DFT results

monoclinic TlLiHPO$_{3}$ (C2) / BSE on r2SCAN / Li K-edge XLD: 6.57 Mb / Bethe-Salpeter exciton binding energy E$_{b}$ of the first Li 1s absorption peak: 0.7 eV
trigonal AlLiRb$_{2}$H$_{6}$ (P$\bar{3}$m1) / BSE on r2SCAN / Li K-edge XLD: 4.1 Mb / Bethe-Salpeter exciton binding energy E$_{b}$ of the first Li 1s absorption peak: 0.1 eV